Computed values

Crystal & Case & Theory & Remark & Result \\
\hline
freestanding (100)-oriented Hf$_{0.5}$Zr$_{0.5}$O$_2$ thin film 6 cation layers thick, cut from the ferroelectric orthorhombic Pca2_1 phase & polar axis c, Hf and Zr in alternate planes, at -3% biaxial strain, bare & r2SCAN+rVV10 & not checked against measurements; the k-mesh can miss a band edge & bulk-referenced electron affinity (positive polarization face) 3.42 eV; depth of the bulk conduction band minimum below the vacuum level of the negative polar face 3.60 eV \\
M-phase (P21/c) ZrO$_2$ (001) film with 7 layers of metal ions and vacuum on both sides & bare & one-shot HSE06 on r2SCAN+rVV10 orbitals and geometries & not checked against measurements; the k-mesh can miss a band edge & E$_{vac}$ − E$_{CBM}$(bulk) averaged over both faces 3.01 eV \\
a free-standing (010) film of 6 cation layers cut from polar orthorhombic (Pca21) HfO2 & polar axis c, with 1 NH3 taken up on each face per 26 Å² cell & r2SCAN+rVV10 & not checked against measurements; sensitive to the arrangement of H; the k-mesh can miss a band edge & E$_{vac}$ − E$_{CBM}$(bulk) averaged over both faces 0.78 eV \\
a free-standing (001) film of 16 cation layers cut from rutile (P42/mnm) TiO2 & bare & r2SCAN+rVV10 & not checked against measurements; the k-mesh can miss a band edge & E$_{vac}$ − E$_{CBM}$(bulk) averaged over both faces 3.75 eV \\